Simulation summary

We ran r²SCAN on a (101)-oriented surface of orthorhombic NbZnAl in Imma, No. 74 (terminated by ZnAl2 over Nb) and found that its vacuum work function is 4.60 eV.

We ran r2SCAN with HSE06 band edges on Li on Sr's site in Sr4Ta2O9 in P63/m (site 4f at 1/3 2/3 0.14) (remark: further charges may be stable) and found that its zero-phonon energy for electron capture at a centre of charge 0 is 4.80 eV, its structural relaxation energy after a defect of charge 0 captures an electron is 1.56 eV, its average phonon energy ⟨ħω⟩ for electron trapping at a defect of charge 0 is 51 meV, its classical electron capture barrier ΔEb (initial charge 0) is 1.68 eV, its luminescence peak if a centre of charge 0 captures an electron radiatively is 3.24 eV and its luminescence band width at 300 K for capture of an electron by the defect with charge 0 is 0.76 eV.

When Si substituting for B (Si_{B}) in hexagonal BaAl(BO3)F2 (barium aluminum borate difluoride) in P-62c, No. 190 (under the most favorable growth conditions for the defect) is calculated with r2SCAN with HSE06 band edges, the defect formation energy at mid-gap is 0.72 eV.

When a (211)-oriented surface of cubic Mg13Al14 in Im-3m, No. 229 (terminated by Al over Mg2Al2) is calculated with r²SCAN, the surface energy per unit area is 0.71 J/m2.

When a (111)-oriented surface of monoclinic Ca2GaNbO6 in C2/m, No. 12 (terminated by a half-occupied layer of O over a half-occupied layer of O and O, from the bulk band edges) is calculated with HSE, the electron affinity is 2.87 eV.

When Zn substituting for Sc (Zn_{Sc}) in cubic scandium(III) fluoride is calculated with HSE, the E(0/1−) - E_VBM is 1.31 eV and the E_CBM - E(0/1−) is 7.49 eV.

When a neutral vacant O site (Va_{O}) in orthorhombic perovskite monostrontium ruthenate (lattice site 8d, (x, y, z) = (0.22, 0.53, 0.72), μ_O at the O-rich limit) is calculated with r²SCAN, the defect formation energy is 3.99 eV.

When Br substituting for S (Br_{S}) in monoclinic BS2 (boron disulfide) in P2_1/c, No. 14 (4e site at (0.24, 0.03, 0.27), most favorable growth conditions for the defect) is calculated with r2SCAN+rVV10 with HSE06 band edges, the defect formation energy at mid-gap is 2.52 eV.